First-principles data

TaNb2Ga (space group P4/mmm)
functional: r2SCAN+rVV10
E_f: -0.25 eV/atom

LaSc2Ni (space group P4/mmm)
functional: HSE06
lowest optical phonon frequency at Γ (imaginary shown as negative): 82.53 cm^-1